| formula | symmetry | system | method | average Mössbauer isomer shift (IS) referenced to iridium metal [mm/s] |
|---|---|---|---|---|
| Sc<sub>4</sub>Ir<sub>3</sub>Pt | R-3m | 193Ir Mössbauer parameters | DFT (r2SCAN) | 1.33 |